Calculated properties

## La2AgAl7 (space group P-4m2)
PBEsol results
density of states within about 0.2 eV of the Fermi level: 0.306 states/eV per atom
shear modulus (Hill average): 38.09 GPa
Young's modulus (Hill average): 98.22 GPa
elastic constant C11: 117.0 GPa
elastic constant C12: 46.11 GPa
elastic constant C13: 61.05 GPa

## Hf3 Ni1 Ru2 (space group P4/mmm)
r²SCAN+rVV10 results
density of states within about 0.2 eV of the Fermi level: 0.640 states/eV per atom

## D022 ZrAl₃ (space group I4/mmm)
PBEsol results
density of states within about 0.2 eV of the Fermi level: 0.345 states/eV per atom
mean Fermi velocity: 5.895 10⁵ m/s

## Ag1 As1 Cl6 Cs1 (space group C2), +0.5% uniaxial strain along [001]
WC results
remark: doubtful: the average over energy may be far from the value at the Fermi level itself, and can even change the other way
density of states within about 0.2 eV of the Fermi level: 0.579 states/eV per atom

## ordered Hf₀.₅Zr₀.₅N (space group P6₃/mmc)
optPBE-vdW results
density of states within about 0.2 eV of the Fermi level: 0.092 states/eV per atom

## ordered Sr₀.₂₅Ca₀.₇₅Ge (space group Cm), +2% uniaxial strain along [100]
OFR2 results
density of states within about 0.2 eV of the Fermi level: 0.384 states/eV per atom

## Al1 Au2 Ba1 Ga1 (space group I4̄m2)
r²SCAN results
density of states within about 0.2 eV of the Fermi level: 0.524 states/eV per atom
Drude plasma energy (mean over directions): 5.240 eV
Drude plasma energy (in the basal plane): 5.825 eV
Drude plasma energy (along c): 3.808 eV
resistivity times mean free path, ρλ (mean over directions): 12.79 10⁻¹⁶ Ω m²
resistivity times mean free path, ρλ (in the basal plane): 10.45 10⁻¹⁶ Ω m²

## Cu2HgPbSe2Te2 (space group Fmm2)
PBEsol results
density of states within about 0.2 eV of the Fermi level: 0.325 states/eV per atom
shear modulus (Hill average): 15.67 GPa
Young's modulus (Hill average): 42.80 GPa
Poisson's ratio (Hill average): 0.366
longitudinal speed of sound in a polycrystal: 3.220 km/s
transverse speed of sound in a polycrystal: 1.481 km/s

## Co2 Ir1 Ti1 (space group P4/mmm)
r²SCAN+SOC results
density of states within about 0.2 eV of the Fermi level: 0.924 states/eV per atom

## Hf1 Re1 (space group Pm3̄m)
r²SCAN results
density of states within about 0.2 eV of the Fermi level: 0.730 states/eV per atom
mean Fermi velocity: 6.702 10⁵ m/s
Drude plasma energy (mean over directions): 7.616 eV
resistivity times mean free path, ρλ (mean over directions): 6.981 10⁻¹⁶ Ω m²

## Zr2InAl (space group I-4m2)
HSE06 results
density of states within about 0.2 eV of the Fermi level: 0.314 states/eV per atom
mean Fermi velocity: 4.053 10⁵ m/s

## Ca2 N2 S1 (space group C2/c)
TASK results
density of states within about 0.2 eV of the Fermi level: 0.463 states/eV per atom